Calculated properties

| Formula | Space group | Case | Method | Remark | Result |
|---|---|---|---|---|---|
| amorphous SiO2 surface at a coverage of 4.1 OH per nm² | - | adsorbed product of the step O-H* + Sn(NMe2)4 → O-Sn(NMe2)3* + HNMe2, coverage 0.69 × 10¹⁴ cm⁻² | r²SCAN on r²SCAN+rVV10 geometries | one small patch, and a learned potential made the glass; the surface is metastable, as it has a lower form; the product may have lower forms | adsorption-induced vacuum level shift ΔE_vac (relative to the surface without adsorbate) -0.69 eV |
| Mo/o-HfO2/Mo stack in short circuit ((001)-oriented Pca2_1 film, (110)-oriented metal) | - | 8 cation planes thick, bcc Mo strained to fit the film, abrupt single-domain model, polarization counted from cubic fluorite, with 1/2 N added for each outermost cation at its top interface, polarized away from the top interface | TASK on r²SCAN+rVV10 geometries | not checked against measurements | change in electron barrier height at the top interface relative to the stoichiometric interface 0.03 eV |
| HfO2 on Al2O3 (both amorphous) | - | O atom (bonded to 1 H at 0.96 Å and 2 Al at 1.89 to 1.99 Å; bonded to the added H; 2.6 Å into the amorphous Al2O3 from the interface) at interstitial H (charge +1; 1.9 Å into the amorphous Al2O3 from the interface) in a stack | HSE06 ΔSCF | atoms' shifts narrowly missed their lab check; one small model of the interface | O 1s core-level shift with respect to the mean binding energy in the interior of a-Al2O3 without the defect 2.52 eV |
| In_i point defect near the interface of a-HfO2 on a-In3GaZn2O8 | - | 5.3 Å into the amorphous HfO2 from interface 1, bonded to 6 O at charge +3, bonded to 1 Hf + 4 O at charge +1 | TASK | one site in one model; a metastable level in HSE06; includes a wider rearrangement of the stack; the defect moves or rebonds away from this site; not converged with the cell's size; the same calculation in HSE06 missed its lab check | ε(+2/+1) − E_VBM, a-In3GaZn2O8 1.20 eV |
| individual nickel atom adsorbed on the (111) surface of copper under an equibiaxial compressive strain of 3% | - | - | r²SCAN+rVV10 | this method missed its lab check on metal adatoms; functionals disagree on its spin | ΔE_ads from the free atom (negative = exothermic) -3.138 eV |
| gaseous InMe(OSiH3) | - | name: methyl(siloxo)indium | G0W0@ωB97X-D3(BJ)//ωB97X-D3(BJ) | not checked against measurements | vertical ionization energy from occupied level 13 (counted from the HOMO, degenerate levels as one) 22.2 eV; vertical ionization energy from occupied level 14 (counted from the HOMO, degenerate levels as one) 24.5 eV; vertical ionization energy from occupied level 15 (counted from the HOMO, degenerate levels as one) 24.8 eV; vertical ionization energy from occupied level 16 (counted from the HOMO, degenerate levels as one) 24.9 eV; vertical ionization energy from occupied level 17 (counted from the HOMO, degenerate levels as one) 28.8 eV |
| hydroxylated monoclinic HfO2 (-111) facet with 2.3 terminal OH and 2.3 μ-OH groups per nm² | - | surface Hf atom (bonded to 6 O, and to N of the adsorbate; 1.5 Å below the adsorbate-free surface's top heavy atom) beside the adsorbed product of the step O-W(NtBu)2(NMe2)* + H2O → O-W(NtBu)2(OH)* + HNMe2 (earlier: W(NtBu)2(NMe2)2 binds at O-H and loses NMe2 as HNMe2), coverage 0.76 × 10¹⁴ cm⁻² | r²SCAN ΔSCF on r²SCAN+rVV10 geometries | its lab check passed, but had no case like this; the product may have lower forms; less sure for a transition metal in a compound | Hf 4f7/2 core-level shift with respect to the substrate line 0.22 eV; initial-state contribution to the Hf 4f7/2 core-level shift relative to the substrate peak 0.26 eV; ΔBE_final(Hf 4f7/2) vs. substrate peak -0.04 eV |
| the reaction Ir(acac)(CO)2* → Ir(CH3C(O)CC(CH3)O)(CO)2* + H* on Ir(211) precovered with 2.2 B per nm² | - | 1.82 nm² cell, acac: acetylacetonate | harmonic transition-state theory on r²SCAN+rVV10//rev-vdW-DF2 | the same calculation in rev-vdW-DF2 missed its lab check on clean surfaces' barriers; may be too fast, as any rise to the separated fragments isn't counted | log₁₀ of the forward rate constant kf (s⁻¹) at 200 °C 4.2; log₁₀ of the forward rate constant kf (s⁻¹) at 300 °C 5.6; log₁₀ of the forward rate constant kf (s⁻¹) at 400 °C 6.6; log10 of the reactive sticking coefficient at 300 °C 0.0 |
| thermal ALD TiSi2 (substrate: C49-TiSi2(021) with a < c < b, termination: Si, pulse order: TiF4, Si2H6) | - | doses: 10 Pa for 2 s then 100 Pa for 10 s, with 5 s purges | a mean-field microkinetic model on optB88-vdW//rev-vdW-DF2 (worse than guessing on published processes) | this model missed its lab check; some by-products' volatility is assumed; self-limited growth; the amount may depend on the film's assumed reach | net growth per cycle (GPC) of Si at 300 °C 15 atoms/nm²; net growth per cycle (GPC) of Ti at 300 °C 7.5 atoms/nm²; net growth per cycle (GPC) of Si at 400 °C 13 atoms/nm²; net growth per cycle (GPC) of Ti at 400 °C 6.5 atoms/nm² |
| SiH3CH3* → SiH2CH3* + H* step on Si-terminated NiSi2(111) at a CH3 precoverage of 5.2 nm⁻² | - | 1.15 nm² of surface per periodic cell | optB88-vdW//rev-vdW-DF2 | the same calculation in rev-vdW-DF2 missed its lab check on clean surfaces' barriers | activation energy from the adsorbed reactant 0.97 eV; activation energy of the reverse reaction from the separately adsorbed products 1.39 eV; ETS − E(gas-phase reactant) 0.60 eV; ETS(covered) − ETS(clean), both relative to the gas phase 0.13 eV |
| the aqueous cleavage of the Si-O bond of SiF3-OSi(OH)3 (a cluster model of SiO2) by HF2⁻ | - | no further explicit waters, etchant at 1 mol/L, associative path | DLPNO-CCSD(T)/CBS//B3LYP-D4 plus ωB97M-V/SMD solvation | this method missed its lab check; the change with temperature is unreliable; with so few waters the barrier may be far off | log10 of the pseudo-first-order Eyring rate constant per bond in s⁻¹ at 80 °C and 1 mol/L etchant 2.9 |
| zinc-blende GaAs | F-43m | vacancy–Zn defect pair (V_Ga–Zn_Ga), total magnetic moment 0 μB for q = -2 and 1 μB for q = -3 | HISS | the same atoms are lower as another defect; the spin is unsure; a lower electronic state was found; the pair isn't bound at some charges; one vibration describes it poorly; such values missed their lab check | dimensionless Huang–Rhys coupling constant S for the defect relaxing in charge state -2 from its charge -3 geometry 22; effective mode energy in charge state -2, one-dimensional -2/-3 configuration coordinate 14 meV; dimensionless Huang–Rhys coupling constant S for the defect relaxing in charge state -3 from its charge -2 geometry 73; effective mode energy in charge state -3, one-dimensional -2/-3 configuration coordinate 15 meV |
| layered hexagonal (held flat) AlN with Zr on 6.25% of the cation sites and compensating vacancies on 2.08% of the cation sites | - | clamped to the wurtzite phase's (0001) plane at 0% biaxial strain, one quasi-random Al44Zr3N48 cell | HSE06 on r²SCAN+rVV10 geometries | this method missed its lab check | theoretical bandgap (counting any defect levels) 3.59 eV |
| Nb4N3 | I4/mmm | Cr diffusing by the vacancy mechanism, occupying the Nb lattice site, associated with a missing Nb atom | RPBE on r²SCAN geometries | not checked against measurements | binding energy of the solute–vacancy pair (positive values mean binding) 0.08 eV |
| aqueous cleavage of the Si-H bond of Si(OSiH3)(SiH3)2-H (a cluster model of silicon's native oxide) by HF with H3O⁺ | - | associative reaction path, 1 M etchant as a preformed complex, 3 added explicit waters | ωB97M-V/SMD//B3LYP-D4 | this method missed its lab check | ΔG of the reactant complex vs. separated reactants (25 °C) 31.1 kJ/mol; ΔG‡(TS1) relative to separated reactants (Si–F formation + 2 H transfers, 25 °C) 56.6 kJ/mol; free energy of intermediate 1 (adduct) at 25 °C with respect to the separated reactants 44.6 kJ/mol; relative Gibbs energy of TS2 (hydrogen transfer, 25 °C, separated reactants as zero) 56.5 kJ/mol; ΔG(IM2) relative to isolated reactants (adduct, T = 25 °C) 55.6 kJ/mol; ΔG_TS3 relative to the separated reactants, Si-H cleavage coupled to H transfer, 25 °C 82.1 kJ/mol |
| solution reaction HCl + Ta(O)(OH)2(NHTa(O)(OH)2) → Ta(O)(OH)2(NH2) + Ta(O)Cl(OH)2 (solvent: water) | - | 1 M in pure H2O, no dissociation, no explicit solvent waters | ωB97M-V/C-PCM//B3LYP-D4 | checked against only a few measurements | reaction Gibbs energy ΔrG at 25 °C -65.2 kJ/mol |
| sodium and yttrium co-doped ZnO, rocksalt phase, at 4.17% and 4.17% of the cation sites, respectively | - | relaxed lattice parameters and positions (zero stress), one Zn44Na2Y2O48 SQS, no configurational averaging | HSE06 on r²SCAN+rVV10 geometries | not checked against measurements | valence band offset relative to the wurtzite phase (anion-aligned) 0.02 eV; conduction band minimum relative to that of the wurtzite phase, anion-aligned 0.27 eV |
| Ge on Si's site near the interface of HfO2/SiO2 on Si(001) | - | 0.7 Å into the amorphous SiO2 from interface 2, the first interface of SiO2 with HfO2, at a site bonded to 4 O | DFT-r2SCAN | one site in one model; includes a wider rearrangement of the stack; not converged with the cell's size; the same calculation in HSE06 missed its lab check | effective correlation energy U_eff at charge state -1 -0.90 eV |
| Ru | P6_3/mmc | Ti_Ru–P_Ru defect pair, 96-atom host supercell | DFT-r2SCAN | - | Ti–P interatomic distance (most energetically favourable geometry identified) 2.78 Å |
| vacancy on the Si site near the Al2O3-on-4H-SiC(0001) interface | - | in 4H-SiC, 4.0 Å from C-face Al2O3/4H-SiC(000-1) interface 2, site coordinated by 4 C | DFT-HSE06 | one site in one model; the defect moves or rebonds away from this site; includes a wider rearrangement of the stack; involves a charge that breaks a bond of the interface's own; a broken-symmetry spin state; this method missed its lab check | effective correlation energy U_eff at charge state 0 0.52 eV |
| O vacancy near the Al2O3/As-terminated GaAs(001) interface | - | a-Al2O3, 1.8 Å from interface 1 = upper As-terminated GaAs(001) surface in contact with Al2O3, 3×Al coordination | DFT-HSE06 | one site in one model; this method missed its lab check | effective correlation energy U_eff at charge state -1 -0.09 eV |
| clean diamond(100)-(2×1) surface with symmetric dimers | - | Cl atom (bonded to Hf, and to C of the surface) of intact adsorbed HfCl4, coverage 0.99 × 10¹⁴ cm⁻² | r²SCAN ΔSCF on r²SCAN+rVV10 geometries | not checked against measurements; a lower magnetic state wasn't used | Cl 2p3/2 binding energy minus that of Cl bonded to Hf in gaseous HfCl4 -0.33 eV; initial-state contribution to the Cl 2p3/2 core-level shift relative to Cl bonded to Hf in gas-phase HfCl4 1.44 eV; core-hole screening part of the Cl 2p3/2 CLS relative to Cl bonded to Hf in an isolated HfCl4 molecule -1.77 eV |
| bare bixbyite In2O3(111) | - | band of the antisymmetric In-O stretch of O bonded to Hf and three In (mixed with the In-O stretch of O bonded to Hf and two In; one mode per cell) at the reacting site after the step HfCl4 → HfCl3* + Cl*, 1.8 nm² cell | rev-vdW-DF2 | the product may have lower forms | average bond length for the stretching mode 2.203 Å |
| one Y interstitial in phosphorus-doped silica glass with one P per eight Si | - | charge q = +1, average of all cells | DFT-r2SCAN | the glass is a bond-switching model; charge or spin leaves the guest in some cells | Bader charge of Y at the migration saddle point 2.27 e; M_tot (migration transition state) 0.0 μ_B; dNN(Y) at the migration transition state 2.04 Å; strain energy of the amorphous host at the migration saddle point 9.11 eV |